Calculations on Cd<sub>2</sub>S<sub>5</sub>SeZn<sub>4</sub> [R3m, no. 160] with TASK yield a m<sub>e</sub>* of 0.22 m_e.
Calculations on AgCuF<sub>6</sub> [P312, no. 149] with HSE06 yield a m<sub>e</sub>* of 1.52 m_e.
Calculations on C<sub>3</sub>HfSi<sub>2</sub> [P3m1, no. 156] with WC (remark: doubtful) yield a m<sub>e</sub>* of 0.69 m_e.
With TASK, we obtain for Ti3Pt3GeSi2 [Imm2] (remark: doubtful) a m<sub>e</sub>* of 0.55 m_e.
Calculations on AgAuCuS<sub>4</sub>Sb [P222, no. 16] with r2SCAN yield a m<sub>e</sub>* of 0.91 m_e.
Calculations on Cd8S3SeTe4 [P3m1] with r2SCAN yield a m<sub>e</sub>* of 0.11 m_e.
With r2SCAN, we obtain for MgSSe<sub>2</sub>Te<sub>2</sub>Zn<sub>4</sub> [Cm, no. 8] a m<sub>e</sub>* of 0.15 m_e.
Calculations on Al<sub>4</sub>As<sub>2</sub>InP<sub>3</sub> [Imm2, no. 44] with PBEsol (remark: doubtful) yield a m<sub>e</sub>* of 0.33 m_e.